Computed values

Fe6AlGe (space group #123)
functional: r2SCAN
total magnetic moment per atom: 1.84 Bohr magnetons per atom

Sr3MgPtO6 (space group R-3c)
functional: r2SCAN
total magnetic moment per atom: 0.00 Bohr magnetons per atom

BaRh2Si2 (space group #139)
functional: the RPA on formation and cohesion (on r²SCAN's orbitals)
formation energy E_f at the RPA level: -0.82 eV/atom
RPA cohesive energy: 5.22 eV/atom

NiGa3O3 (space group #8)
functional: r2SCAN
calculated Eg: 0.00 eV